Calculated properties

r2SCAN+rVV10 on r2SCAN geometries gives cleavage along a (111) plane doped with Ga at Ir sites in Ir (iridium) (Fm3̄m) (3.91 Ga per nm² or 1 per 4 primitive cells of the plane, neutral cell, cut between atomic planes 2.22 Å apart) (remark: the same calculation in r2SCAN missed its lab check) a change in relaxed work of separation per Ga atom (bulk-to-surface segregation energy, negative if embrittling) of -0.61 eV and a relative shift of the relaxed separation work from the pure-crystal value of -6.5 %.